Computed values

ScNb2Ga2 (space group P4/mbm) was studied in DFT (r2SCAN), where its site moments (Sc) equals 0.14 μB and its site moments (Nb) equals 0.15 μB.
V2CoAl (space group I4/mmm) was studied in DFT (r2SCAN), where its site moments (Co) equals 0.98 μB.